DFT results

When MgAl2P2 (P63/mmc) is calculated with MACE-MPA-0 (machine-learned potential), the formation energy is -0.46 eV atom⁻¹. We ran r2SCAN on RuCoFeGe (#156) (P3m1 configuration, 33% heteroatomic pairs) and found that its formation energy is -0.21 eV atom⁻¹. When ordered Cd0.8Hg0.2O (#12) is calculated with r2SCAN, the formation energy is -1.05 eV atom⁻¹. We ran r2SCAN+rVV10 on TaWNiAl (F-43m) and found that its formation energy is -0.01 eV atom⁻¹. When MgGe2 (#191) is calculated with r2SCAN, the formation energy is 0.15 eV atom⁻¹. We ran vdW-DF-C09 on InC4Se2F2 (#2) (remark: doubtful: it includes the strain energy of another functional's geometry) and found that its formation energy is -0.17 eV atom⁻¹. When NbZrO4 (#119) is calculated with PBEsol, the formation energy is -3.00 eV atom⁻¹. When In3ScSe4Te2 (#8) is calculated with rev-vdW-DF2, the formation energy is -0.67 eV atom⁻¹.